crystal; space group; case; functional; result
NaSrP; #129; -; HSE06; calculated band gap 0.87 eV
MgZn3STe3; #25; -; HSE06; calculated band gap 2.18 eV
Fr2CdH4; #139; -; r2SCAN; "mean electronic relative permittivity 4.324; long-wavelength refractive index (mean over directions) 2.079; birefringence (extraordinary less ordinary index) -0.169"
BaAuSn; #194; -0.75% equibiaxial strain in (11-20); HSEsol; volume 31.1 Å³ per atom
NaLiK2S2; #5; -; HSE06; "calculated smallest direct gap 3.326 eV; hole mass (harmonic mean over directions) 1.025 m_e"
K2NiF4-type Ca2SiO4; -; [001]–[100] shear strain: +3%; rigid-ion Morse (force field); "energy relative to the unstrained cell 2.492 meV/atom; shear stress 2.418 GPa"
Ti2NbPd; #225; -; r2SCAN+SOC; energy of formation -0.26 eV per atom
InGa2AlP4; #156; -; GW (G0W0@HSE06); calculated smallest direct gap 2.212 eV